First-principles data

According to PBEsol on rescaled r²SCAN geometries, hydrogen diffusing interstitially in MoSi2 (No. 139) (remark: not checked against measurements) has a migration barrier for diffusion within the (001) plane (without zero-point energy) of 0.42 eV and a migration barrier for diffusion within the (001) plane (with zero-point energy from r2SCAN) of 0.42 eV. According to RPBE on rescaled r²SCAN geometries, chlorine diffusing interstitially in W2C (No. 162) (remark: not checked against measurements; reaching this path from the most stable site may cost more; by separate channels that join only at a higher energy) has a migration barrier for diffusion within the (001) plane (without zero-point energy) of 1.01 eV and a migration barrier for diffusion within the (001) plane (with zero-point energy from r2SCAN) of 1.00 eV. According to DFT (r2SCAN), boron diffusing interstitially in Ta2N (No. 162) (at rest B takes a site of N and pushes that atom out) (remark: not checked against measurements; the lowest interstitial has a host atom off its site, which may take a high barrier to reach; in the undisturbed crystal it would dissolve less, bind to vacancies more strongly and perhaps move faster; reaching this path from the most stable site may cost more) has a migration barrier for diffusion within the (001) plane (without zero-point energy) of 3.00 eV and a migration barrier for diffusion within the (001) plane (with zero-point energy) of 2.96 eV. At the r²SCAN+rVV10 on rescaled r²SCAN geometries level, fluorine diffusing interstitially in TiB2 (No. 191) (remark: not checked against measurements) shows a migration barrier for diffusion within the (001) plane (without zero-point energy) of 1.22 eV and a migration barrier for diffusion within the (001) plane (with zero-point energy from r2SCAN) of 1.19 eV. At the r²SCAN+rVV10 on rescaled r²SCAN geometries level, Cl migration by the interstitial mechanism in Ta2AlC (P63/mmc) (remark: not checked against measurements) shows a migration barrier for diffusion within the (001) plane (without zero-point energy) of 2.43 eV and a migration barrier for diffusion within the (001) plane (with zero-point energy from r2SCAN) of 2.41 eV.